crystal  symmetry  system  functional  remark  result  experiment
O6 Pb1 Sc2 Sr1  #123  under 2 GPa  DFT (PBEsol)  -  density of states within about 0.2 eV of the Fermi energy 0.970 states/eV per atom  -
Pd1 Pt1 W6  #123  -  PET-OMat-S (machine-learned potential)  -  min. optical phonon freq. at Γ (imag. as negative) 98.41 1/cm  -
ordered In0.5Al0.5Sb  #115  -  DFT (PBEsol)  without LO-TO splitting  highest phonon wavenumber at q = 0 (without LO–TO splitting) 309 1/cm  -
C1 Cr3 Hf2 N4  #166  -  DFT (r2SCAN)  -  mass density 9.364 g/cm³; mean nearest-neighbour distance 2.165 Å; a-axis lattice constant 3.104 Å; cell length c 37.05 Å; average distance from the Cr site to its 6 nearest neighbors 2.138 Å  -
Cu2 O1  #224  -  HSE03  -  calculated Eg (direct) 1.938 eV  band gap 2.2 eV (0 K)
Si2 Sn1  #119  biaxially strained by -0.75% in the (001) plane  GFN1-xTB (tight binding)  -  mean atomic volume 25.0 A^3/atom  -
InNbS4  Cmmm  at 4 GPa  DFT (PBE)  -  a-axis lattice constant 8.316 Å; b lattice parameter 8.694 Å; cell length c 3.607 Å; mass density 4.279 g/cm³; mean nearest-neighbour distance 2.441 Å; minimum distance from In to its nearest neighbors 2.504 Å  -
Hf1 Se4 V1  #12  -  DFT (PBE)  -  density of states within about 0.2 eV of the Fermi energy 0.454 states/eV per atom; spin polarization ratio near the Fermi energy 71.88 %; largest on-site spin moment 1.548 μ_B  -
W2MoReS8  Imm2  -2.4% uniaxial strain along [100]  GFN1-xTB (tight binding)  doubtful: it relaxed to a cell whose proportions differ from the given one's by over 8%  density of states within about 0.4 eV of the Fermi energy 0.229 states/eV per atom; elastic strain energy 4.282 meV atom⁻¹; uniaxial normal stress (compression negative) -2.967 GPa  -
Mg3 S1 Se2  #119  -  PW91  doubtful  harmonic mean of the directional hole effective masses 0.612 m0  -
InGa3Al2N6  P3m1  -  DFT (PBE)  -  a-axis lattice constant 3.241 Å; cell length c 15.90 Å; mass density 5.302 g/cm³; mean nearest-neighbour distance 1.953 Å  -
La2 Pb1 Si2 Zn1  #44  lattice fixed to that of La2HgPbSi2  DFT (PBEsol)  -  mean nearest-neighbour distance 2.738 Å; average distance from the Zn site to its 3 nearest neighbors 2.410 Å  -